First-principles data

Calculations on the etch step (*Ge)2(*SiF)GeF + F(g) → (*Ge)(*SiF)GeF2 + *Ge• (F• breaking the Ge-Ge back bond) on Si<sub>0.5</sub>Ge<sub>0.5</sub>(100)-(2×1), with one F on each dimer atom (1.22 nm² cell) with HSE06-D3(BJ)//r2SCAN+rVV10 (remark: not checked against measurements; its electronic state is in doubt; one random arrangement of the alloy) yield an energy of reaction, separated reactants to product of -2.83 eV.

With PBE0-D3(BJ) on r2SCAN+rVV10 geometries, we obtain for the reaction B-N + NH3 → B-NH2 + H-N of one molecule with one B-N bond in sp²-bonded a-BN (at one 1.5 Å bond picked as typical, with the attacked B bonded to 3 N, and the leaving N to 3 B at angles of 114° and 115° to the bond) (remark: the same calculation in r2SCAN+rVV10 missed its lab check on reaction energies; the glass is a bond-switching model; other bonds change too) a reaction energy relative to the gas-phase molecule and the pristine glass (negative = exothermic) of -0.89 eV.

With r2SCAN+rVV10//rev-vdW-DF2, we obtain for the reaction step from Al(CH<sub>3</sub>)<sub>3</sub>F* and MoOF<sub>3</sub>* to Al(CH<sub>3</sub>)<sub>2</sub>F* and MoO(CH<sub>3</sub>)F<sub>3</sub>* on the Mo(110) facet (remark: this method puts whole depositions too far uphill; a pose with a barely broken bond is lower) a reaction energy with each species adsorbed separately of -0.44 eV.

With RPBE//r2SCAN+rVV10, we obtain for the reaction Cl* + H* → HCl(g) (recombinative desorption) at the two atoms of one dimer (Si-Cl and Si-H) on otherwise H-covered Si(001)-2×1 under +3.0% in-plane strain (2.51 nm² cell) (remark: not checked against measurements) a net reaction energy to the desorbed, separated products of 2.51 eV, a reaction energy with products still adsorbed of 2.46 eV and a ΔE<sub>des</sub> of the gaseous product of 0.05 eV.

With optB88-vdW//r2SCAN+rVV10, we obtain for the reaction O-[C4H12NSi]* + RuCp2 → O-Ru(C5H5)* + [C4H12NSi]C5H5 (RuCp2 = bis(cyclopentadienyl)ruthenium) at a full inhibitor layer of bis(dimethylamino)dimethylsilane (bound by SiMe2(NMe2)2 + H* → SiC4H12N* + C2H7N; 2.1 per nm²), less one molecule per cell, on amorphous SiO<sub>2</sub> with 4.1 OH per 100 Å² of surface (1.45 nm² cell) (remark: not checked against measurements; one patch of a glass that a learned potential made; the reference layer relaxed to a lower form; the slab has a lower form) a final-state energy with products adsorbed, relative to reactants at infinite separation of 1.99 eV and a reaction energy between isolated reactants and isolated products of 3.46 eV.

Calculations on the reaction Al(N(CH3)2)2(CH3O)* → Al(N(CH3)2)2* + CH3O* on Al-terminated Al3Ta(110) with rev-vdW-DF2 (remark: this method puts whole depositions too far uphill) yield a reaction energy with each species adsorbed separately of 0.56 eV.

Calculations on the reaction MoCpN* → MoN* + (Cp)* on Mo/N-terminated β-Mo2N(001) with RPBE//rev-vdW-DF2 (remark: this method puts whole depositions too far uphill) yield a reaction energy with each species adsorbed separately of 1.23 eV.

Calculations on the H-transfer step from adsorbed CH<sub>3</sub>C(C)CH<sub>2</sub> to the Ru(0001) surface, CH<sub>3</sub>C(C)CH<sub>2</sub>* → CH<sub>3</sub>C(C)CH* + H* with r2SCAN+rVV10//rev-vdW-DF2 (remark: not checked against measurements) yield a reaction energy with each species adsorbed separately of -0.27 eV.

Calculations on the reaction CHOH* → CH* + OH* on Ir(111) precovered with 7.8 CH per nm² (1.03 nm² cell) with RPBE//rev-vdW-DF2 (remark: not checked against measurements) yield a reaction energy with each species adsorbed separately of 0.11 eV.

With rev-vdW-DF2, we obtain for AlCl₄* → AlCl₃* + Cl* on the Al-terminated θ-CuAl₂(001) surface (remark: this method puts whole depositions too far uphill) a reaction energy with each species adsorbed separately of -0.04 eV.

Calculations on the reaction cyclo[CCCH2CHCHCCHCH]* → cyclo[CCCHCHCCHCHCH]* + H* on Rh(111) with RPBE//rev-vdW-DF2 (remark: not checked against measurements) yield a reaction energy with each species adsorbed separately of -0.28 eV.

With rev-vdW-DF2, we obtain for *CH<sub>3</sub>NCH → *CH<sub>3</sub>N + *CH on the Si-terminated (111) facet of CoSi<sub>2</sub> (remark: not checked against measurements) a reaction energy with each species adsorbed separately of 1.09 eV.

Calculations on the etch step *WI2 + *I → WI3(g) (the W is an adatom, and takes I from the terrace) on W(110) with a terrace I density of 0.9 per nm² (1.13 nm² cell) with r2SCAN+rVV10 (remark: not checked against measurements; other bonds change too; the open-shell product is less sure) yield an energy change of reaction through to fully separated products of 7.91 eV and an energy change on desorption of the gaseous product of 7.54 eV.

Calculations on the reaction O-[C3H9Si]* + MoOF4 → O-MoOF3* + [C3H9Si]F at a full inhibitor layer of (dimethylamino)trimethylsilane (bound by SiMe3(NMe2) + H* → SiC3H9* + C2H7N; 2.7 per nm²) on amorphous Al2O3 with 7.2 OH per nm² (1.11 nm² cell) with optB88-vdW//r2SCAN+rVV10 (remark: not checked against measurements; one patch of a glass that a learned potential made; the slab has a lower form) yield a final-state energy with products adsorbed, relative to reactants at infinite separation of -1.33 eV and a reaction energy between isolated reactants and isolated products of -0.86 eV.

Calculations on the dissociation of adsorbed Cp into cyclo[CCHCHCHCH]* and H* on the Al/Rh-terminated RhAl(110) surface with optB88-vdW//rev-vdW-DF2 (remark: not checked against measurements) yield a reaction energy with each species adsorbed separately of 0.44 eV.

With rev-vdW-DF2, we obtain for C<sub>2</sub>H<sub>4</sub>(a) → 2 CH<sub>2</sub>(a) over Ni(111) (remark: not checked against measurements) a reaction energy with each species adsorbed separately of 0.41 eV.

Calculations on the etch step COF2(g) → COF (on 1 Al and 1 N) + F (on 1 Al) (COF2 breaking its C-F bond) on clean AlN(10-10) (0.93 nm² cell) with rev-vdW-DF2//r2SCAN+rVV10 (remark: not checked against measurements) yield a relative energy of the product (separated reactants = 0) of -4.84 eV.

With rev-vdW-DF2//r2SCAN+rVV10, we obtain for the reaction AlMe2(OiPr) → AlMe(OiPr)* + Me* (AlMe2(OiPr) = isopropoxodimethylaluminium) on pristine TiN(100) (1.16 nm² cell) (remark: not checked against measurements) a final-state energy with products adsorbed, relative to reactants at infinite separation of -1.07 eV.

With RPBE//r2SCAN+rVV10, we obtain for the etch step *ReF4 + *F → ReF5(g) (the Re is an adatom, and takes F from the terrace) on Re(0001) with a terrace F density of 1.0 per nm² (1.05 nm² cell) (remark: not checked against measurements; the open-shell product is less sure) an energy change of reaction through to fully separated products of 2.26 eV, an energy change on desorption of the gaseous product of 1.58 eV and a product desorption energy from the most stable adsorption geometry found of 1.92 eV.

With r2SCAN+rVV10//rev-vdW-DF2, we obtain for MoF<sub>5</sub>(a) + H(a) → MoF<sub>4</sub>(a) + HF(a) on tetragonal MoSi<sub>2</sub>(112) (Si-terminated) (remark: this method puts whole depositions too far uphill) a reaction energy with each species adsorbed separately of 1.22 eV.

Calculations on the reaction Hf-O + HBr → Hf-Br + H-O of one molecule with one Hf-O bond in amorphous phase of HfO<sub>2</sub> (at one 2.08 Å bond picked for a low product, with the attacked Hf bonded to 6 O, and the leaving O to 3 Hf at angles of 111° and 139° to the bond) with r2SCAN+rVV10 (remark: this method missed its lab check on reaction energies; a learned potential made the glass; other bonds change too; the search is unsure in glasses with a metal; the molecule falls apart with no barrier) yield a reaction energy relative to the gas-phase molecule and the pristine glass (negative = exothermic) of -0.26 eV.

Calculations on the dissociation of SiH<sub>2</sub>N(C(CH<sub>3</sub>)(NCH<sub>3</sub>))(CH<sub>3</sub>)* into SiHN(C(CH<sub>3</sub>)(NCH<sub>3</sub>))(CH<sub>3</sub>)* and H* on Cu(111) with optB88-vdW//rev-vdW-DF2 (remark: not checked against measurements) yield a reaction energy with each species adsorbed separately of 0.31 eV.

Calculations on the surface reaction AlH(CH<sub>3</sub>)Cl* → AlH(CH<sub>3</sub>)* + Cl* on the Al-terminated γ-TiAl(110) surface with r2SCAN+rVV10//rev-vdW-DF2 (remark: this method puts whole depositions too far uphill; the slab's lower magnetic state isn't used) yield a reaction energy with each species adsorbed separately of 0.22 eV.

Calculations on the reaction Ta(CH3)2Cl* → Ta(CH3)2* + Cl* on N-terminated ε-TaN(10-11) with r2SCAN+rVV10//rev-vdW-DF2 (remark: this method puts whole depositions too far uphill) yield a reaction energy with each species adsorbed separately of -0.41 eV.